Computed values

Within r²SCAN+U, scaled to measurement, Ca$_2$MgScAlSiS$_8$ (P2$_1$/m) (ion: Mn2+, site: Ca) is found to have an energy of Mn²⁺'s emission from r2SCAN+U of 2.08 eV.
Within r²SCAN, PdAu$_2$(01$\bar{1}$1) (P$\bar{3}$m1) is found to have a surface energy of 1.08 J/m2.
Within r²SCAN, Nd$_2$Rh$_2$Al (Fdd2) is found to have a shear modulus of 28 GPa and a Young's modulus of 76 GPa.
FeNi$_3$ (Cmmm) was studied in r²SCAN, where its magnetic moment equals 1.28 μB/atom. In the lab, Fe0.25Ni0.75 (Pm-3m) shows a saturation moment per atom of 1.22 μB (single crystal, 300 K, atomically ordered, volume magnetization).
Within r²SCAN, LiCuAl2S4 (I-4) is found to have a formation energy of -1.22 eV/atom.
Within r²SCAN, Ca$_2$IrGa$_3$ (P6$_3$/mmc) is found to have a density of 7.08 g/cm³, an energy above competing phases of -22 meV/atom, a cohesive energy of 3.99 eV/atom and a states at Fermi level of 0.38 per eV per atom.
Within r²SCAN+rVV10, Th$_3$Sc$_3$Zr$_4$Pt$_7$Au$_3$Pb$_7$Sn$_3$ (R3m) is found to have a magnetic moment of 0.00 μB/atom.
Ca$_2$Nb$_2$O$_7$ (Fd$\bar{3}$m) was studied in r²SCAN, where its density equals 4.42 g/cm³, its energy above competing phases equals 40 meV/atom and its cohesive energy equals 6.52 eV/atom. Experiment gives Ca2Nb2O7 (phase not stated) a density of 4.496 g/cm³ (from XRD lattice parameters).